compound  symmetry  system  theory  remark  result  observed
Li4O6SbTa  C2, monoclinic  -  PBE0@PBE  -  calculated band gap 4.69 eV  -
NaBa2Ta3O10  P4/mmm  -  SevenNet-l3i5+D3(BJ) (machine-learned potential)  doubtful: the cell is unstable against strain in DFT  elastic constant C11 272.7 GPa; elastic constant C12 42.19 GPa; elastic constant C13 69.49 GPa; elastic constant C33 98.09 GPa; elastic constant C44 -440.7 GPa  -
LaHg2  P6/mmm  -1% biaxial strain in the (0001) plane  PBE  -  a-axis length 5.034 Å; c-axis lattice parameter 3.665 Å; crystal density 11.15 g cm⁻³; mean NN distance 3.083 Å; shortest bond length from La to its first coordination sphere 3.436 Å; distance from La to its farthest first-shell neighbor 3.665 Å  unstrained LaHg2 (AlB2 type, P6/mmm): a = 4.958, c = 3.64 Å
CaHgOS  P63mc  -  mBJ  -  me* 0.34 m0  -
SiO2 (silicon(IV) oxide)  Imma, orthorhombic  +1.6% biaxial strain in the (100) plane, other dimensions held  r2SCAN  doubtful  directional harmonic mean hole mass ⟨1/mh*⟩⁻¹ 1.992 m0  -
MgLi  Pm-3m  on the lattice of MgAg  PBEsol  -  elastic constant C44 35.75 GPa  -
Nb-Ta compound NbTa3  P4/mmm, tetragonal  -  SevenNet-0 (machine-learned potential)  -  bulk modulus K 192 GPa  -
C2SiTa  P3m1, trigonal  +0.5% biaxial strain in the (0001) plane  PBE  -  cell volume per atom 12.5 A^3/atom  -